Calculated properties

## anatase TiO2 (I41/amd) with Hf on 1.56% of the Ti sites (4.6×10²⁰ cm⁻³), periodic array of neutral dopants, at the undoped r2SCAN lattice, no spin-orbit coupling
r2SCAN results
remark: not checked against measurements
Ω_cell × rms electron–dopant matrix element M_kk′ for k and k′ 0.66 Å⁻¹ apart at 0.12 eV from the band edge: 38 eV Å³

## 2H-WSe2 (P63/mmc) containing 2.0×10²¹ cm⁻³ substitutional O_Se defects (6.25% of Se sites), bulk layered crystal, periodic array of neutral dopants, at the undoped r2SCAN+rVV10 lattice, no spin-orbit coupling
TASK on r²SCAN+rVV10 geometries results
remark: not checked against measurements
Ω_cell × rms electron–dopant matrix element M_kk′ for k and k′ 1.10 Å⁻¹ apart at 0.03 eV from the band edge: 30 eV Å³

## R-3c α-Ga2O3 with 1.56% Si_Ga (Si concentration 6.5×10²⁰ cm⁻³), periodic array of neutral dopants, at the undoped r2SCAN lattice, no spin-orbit coupling
TASK on r²SCAN geometries results
remark: not checked against measurements
Ω_cell × rms electron–dopant matrix element M_kk′ for k and k′ 0.59 Å⁻¹ apart at 1.04 eV from the band edge: 14 eV Å³

## Al-substituted CdTe (F-43m, 3.12% Al occupancy on the Cd site, 4.5×10²⁰ cm⁻³), periodic array of neutral dopants, at the undoped r2SCAN+rVV10 lattice, no spin-orbit coupling
LAK on r²SCAN geometries results
remark: not checked against measurements
Ω_cell × rms electron–dopant matrix element M_kk′ for k and k′ 0.48 Å⁻¹ apart at 1.21 eV from the band edge: 83 eV Å³

## S-substituted GaSb (F-43m, 3.12% S occupancy on the Sb site, 5.5×10²⁰ cm⁻³), periodic array of neutral dopants, at the undoped r2SCAN+rVV10 lattice, no spin-orbit coupling
r2SCAN results
remark: not checked against measurements
Ω_cell × rms electron–dopant matrix element M_kk′ for k and k′ 0.89 Å⁻¹ apart at 0.14 eV from the band edge: 200 eV Å³

## 2H-CdS (P6₃mc) with Al substituting for 1.39% of the Cd, 2.8×10²⁰ cm⁻³, periodic array of neutral dopants, at the undoped r2SCAN+rVV10 lattice, no spin-orbit coupling
TASK on r²SCAN geometries results
remark: not checked against measurements
Ω_cell × rms electron–dopant matrix element M_kk′ for k and k′ 0.31 Å⁻¹ apart at 0.46 eV from the band edge: 130 eV Å³